Computed values

- Tl3AsSe3 (R3m), under biaxial strain of +2% in the (10-10) plane: HSE06@PBE calculated band gap 1.50 eV; vs experiment: unstrained Tl3AsSe3 (R3m): band gap = 1.3 eV
- tetragonal TiBaO3: SCAN calculated band gap 2.13 eV; vs experiment: band gap = 3.3 eV (perovskite, approximate)
- TiSnC2 (R-3m), -3.6% biaxial strain in (0001), no Poisson relaxation: PW91 calculated band gap 0.00 eV
- MoWSeTe3 (P3m1), under biaxial strain of +1.2% in the (0001) plane: rev-vdW-DF2 calculated band gap 0.38 eV
- GaInNAs (Pm), ε = +1% along [010], all other strain components zero: DFT-PBEsol calculated band gap 0.00 eV
- AgTaO3 (R-3c): DFT-HSE06 calculated band gap 3.18 eV
- Al2GaAs2Sb (P3m1): PBEsol+D3(BJ) (remark: doubtful: the gap is so narrow that the bands may be crossed or inverted) calculated band gap 0.04 eV
- In4GeO8 (C2/m): revPBE calculated band gap 0.99 eV
- NbTaCN (P3m1), ε = +1.5% along [0001], all other strain components zero: DFT-PBEsol calculated band gap 0.00 eV
- Zr2MoTiSe8, sheet: DFT-HSE06 calculated band gap 0.00 eV
- NdOI (P4/nmm), external pressure of 8 GPa: HSEsol calculated band gap 2.97 eV
- MgZnO2 (R-3m): HSE06@PBE calculated band gap 4.49 eV; vs experiment: Mg0.5Zn0.5O (alloy): band gap = 4.5 eV (film)
- rhombohedral KAsF6 (R-3), -1.5% axial strain in the [11-20] direction: HSE06@PBE calculated band gap 7.26 eV
- Bi2O3 (Fd-3m), +0.5% biaxial strain in the (111) plane: HSE06@PBE calculated band gap 3.90 eV; vs experiment: unstrained Bi2O3 (phase not stated): band gap = 2.8 eV (300 K, direct)
- rock salt PbSe (Fm-3m): GW (G0W0@LDA) calculated band gap 0.52 eV; vs experiment: band gap = 0.28 eV (cubic)
- Ge5Si3 (P3m1), under biaxial strain of +1% in the (0001) plane: GFN1-xTB (tight binding) calculated band gap 0.24 eV